First-principles data

Br₄Cl₂MnTl₂ (space group I4/mmm) by PET-OMat-S (machine-learned potential) (remark: doubtful: the cell and its end members may not have kept one structure) => energy relative to the composition-weighted average of Tl₂MnBr₆ and Tl₂MnCl₆ in their Fm3̄m forms -1.314 meV/atom